Simulation summary

Formula & Symmetry & System & Functional & Result \\
\hline
In₃BAsSb₃ & Pm, No. 6 & - & MACE-MPA-0 (machine-learned potential) & lowest zone-center optical phonon frequency (negative if imaginary) 28.70 cm-1 \\
tetragonal InAgS₂ & - & +1.5% [100]/[001] shear strain & B3LYP & lowest zone-center optical phonon frequency (negative if imaginary) 41.89 cm-1 \\
Sc₂C & P3̄m1, No. 164 & biaxial ε∥ = -1%, (0001) plane & HSE06 & lowest zone-center optical phonon frequency (negative if imaginary) 206.1 cm-1 \\
HfBa₆O₈ & Fm3̄m, No. 225 & - & r2SCAN & lowest zone-center optical phonon frequency (negative if imaginary) 25.44 cm-1 \\
PbAgSeF & P4/nmm, No. 129 & biaxial ε∥ = -1%, (001) plane & N12 & lowest zone-center optical phonon frequency (negative if imaginary) 40.91 cm-1; ε∞ (isotropic average) 9.972; n∞ (orientational average) 3.158 \\
Pd₂Nb & Immm, No. 71 & -3% (100) biaxial strain, out-of-plane dimension fixed & HSE06 & lowest zone-center optical phonon frequency (negative if imaginary) 157.5 cm-1 \\
Al₂In₃AsSb₄ & R3m, No. 160 & - & PET-MAD-S 1.6 (machine-learned potential) & lowest zone-center optical phonon frequency (negative if imaginary) 26.95 cm-1 \\
InTi₃ & I4/mmm, No. 139 & - & PBEsol & lowest zone-center optical phonon frequency (negative if imaginary) 136.7 cm-1 \\